Calculated properties

## wurtzite aluminum nitride (space group P63mc), complex of an Al vacancy and a Ge dopant on an Al site (V_{Al}–Ge_{Al}), charge +1, spin 3/2, about Cs symmetry, nucleus: N with 3 Al at 1.88 Å, 3.48 Å from the atom with the most spin
DFT-HSE06 results
a_iso(¹⁴N): 8.82 MHz
nitrogen-14 anisotropic hyperfine parameter (A∥ − a)/2: 12.2 MHz
C_Q(¹⁴N): 5.42 MHz
electric field gradient asymmetry parameter: 0.01
spin density integrated over the atom's Voronoi cell: 0.809 electrons
net s-electron spin within the atom's projector augmented-wave sphere: 0.020 electrons